| compound | symmetry | functional | interband ε2 (3 eV) | interband ε2 (5 eV) |
|---|---|---|---|---|
| Ir₂Rh₂FeY₂B₄ | No. 69 | r2SCAN meta-GGA | 12 | 8.8 |